| formula | space group | case | method | remark | result |
|---|---|---|---|---|---|
| Al1 Ga1 Zn8 | C2/m | (001) plane strained biaxially by -1% | DFT (r2SCAN) | - | longest distance from Zn to its first shell of neighbours 2.825 Å; strain normal to the (001) plane 0.871 % |
| Cu1 Zn7 | Fmmm | - | DFT (r2SCAN) | - | longest distance from Zn to its first shell of neighbours 2.871 Å |
| Mn2 Zn3 Zr1 | P4/mmm | (001) plane strained biaxially by -3% | DFT (r2SCAN) | doubtful | longest distance from Zn to its first shell of neighbours 3.089 Å |
| P14 Sn1 Zn1 | Pnma | - | hybrid DFT (HSE06) | - | longest distance from Zn to its first shell of neighbours 2.497 Å |
| Cd1 Cu4 Ge2 S2 Se6 Zn1 | Cm | at 4.5 gigapascals | hybrid DFT (HSE06) | - | longest distance from Zn to its first shell of neighbours 2.473 Å; change in volume -5.886 % |
| Cu4 Ge2 Hg1 S2 Se6 Zn1 | Cm | (001) plane strained biaxially by +3% | DFT (r2SCAN) | - | longest distance from Zn to its first shell of neighbours 2.552 Å; strain normal to the (001) plane -2.268 % |
| Ni1 Pd1 Zn10 | Imm2 | uniaxial strain ∥ [010]: +2.25% | DFT (r2SCAN) | - | longest distance from Zn to its first shell of neighbours 2.788 Å; mean transverse strain -0.733 % |
| Fe1 Ru1 Zn6 | Cmcm | - | DFT (r2SCAN) | - | longest distance from Zn to its first shell of neighbours 2.764 Å |